Calculated properties

PET-OMat-S (machine-learned potential) run on CaAl2Si2-type BaMg2As2 in P-3m1 finished: formation energy = -0.94 eV/atom
DFT (PBEsol) run on tetragonal LaVNiP₂ in I4̄m2, (100)-oriented surface, t_film = 7.6 Å finished: magnetic moment = 0.27 μB/atom
r2SCAN meta-GGA run on orthorhombic Fr₂Te₃ in Cmc2₁, (110)-oriented surface, t_film = 6.9 Å finished: ionization potential = 4.08 eV
HSE06 hybrid DFT run on tetragonal Rb₂SrCdAs₂ in P4̄m2, neutral Sr antisite on the Rb site, 24-atom host supercell finished: theoretical widest gap near the Fermi level = 0.751 eV, theoretical gap between filled and empty levels = 0.000 eV
HISS run on monoclinic ordered HfS₁.₂Se₀.₈ in C2/m finished: theoretical smallest direct gap = 2.010 eV
r2SCAN meta-GGA run on In5Ga2P4As3 in Cm, neutral In vacancy (site 2 of 5), 42-atom cell, from the pure elements (remark: doubtful) finished: formation energy = 4.02 eV
HSE06 hybrid DFT run on rhombohedral LaOH in R3̄m finished: theoretical smallest direct gap = 4.817 eV
DFT (PBEsol) run on Y5Bi4Sb in Immm finished: volume = 30.0 Å³/atom
TASK run on monoclinic ZnCN₂ in C2, Se substituting for N, 1 out of 16 finished: net spin moment of the cell = 1.003 μB, largest spin moment on one atom = 0.280 μB
r2SCAN meta-GGA run on monoclinic ordered Si₀.₅Ge₀.₅Bi₃O₇ in C2 finished: formation energy = -1.46 eV/atom
HSE06 hybrid DFT run on tetragonal Hf₂Cu₂Ga in P4/mbm, Sn substituting for Ga, 1 out of 6 finished: density of states within about 0.4 eV of the Fermi level = 0.402 states/eV per atom
HSE06 hybrid DFT run on tetragonal Zr₄PtGa in I422, (100)-oriented surface, t_film = 13.3 Å (remark: doubtful: it includes the strain energy of another functional's geometry) finished: surface energy = 1.96 J/m2